Calculated properties

## 4H-CSi (P63mc), boron-aluminum pair (BC–AlSi), 4H polytype, charge -1, spin 1/2, on the hexagonal site of Si and the quasi-cubic site of C, about Cs symmetry, nucleus: Al with 3 C at 1.96 Å and 1 B at 2.12 Å, part of the defect, 2.12 Å from the atom with the most spin
r2SCAN on HSE06 geometries results
quadrupole coupling eQVzz/h of ²⁷Al: 10.1 MHz
net spin on the atom (in its Voronoi cell): 0.142 electrons

## (0001) surface of β-Si3N4 bearing 6.0 NH2 and 6.0 NH per square nanometer, band of the symmetric N-H stretch of NH2 bonded to Si (one mode per cell) at the reacting site after the step Ru(dmbd)(CO)3 → Ru(dmbd)(CO)2* + CO (dmbd = 2,3-dimethylbutadiene), 1.5 nm² cell
GGA-PBEsol results
remark: not checked against measurements; the product may have lower forms
infrared intensity (per cell, field normal to the surface): 1.0 km/mol

## antipolar orthorhombic (Pbca) Hf0.75Zr0.25O2 with La on 12.5% of the cation sites and compensating vacancies on 3.12% of the O sites, stress-free, one quasi-random Hf21Zr7La4O62 cell
r2SCAN meta-GGA results
remark: not checked against measurements
shortest edge of the pseudocubic cell: 5.082 Å
middle edge of the pseudocubic cell: 5.165 Å
longest edge of the pseudocubic cell: 5.299 Å

## the aqueous cleavage of the Ge-O bond of GeH(GeH3)2-OH (a cluster model of germanium) by F⁻, 3 further explicit waters, etchant at 1 mol/L, associative path
PBE0-D3(BJ)/SMD//B3LYP-D4 results
remark: this method missed its lab check
Gibbs energy of the intermediate relative to the separated reactants (adduct, 25 °C): 53.6 kJ/mol
Gibbs energy of the second transition state relative to the separated reactants (Ge-O breaks and 2 H transfers, 25 °C): 84.9 kJ/mol
Gibbs energy of the product complex relative to the separated reactants (25 °C): 79.0 kJ/mol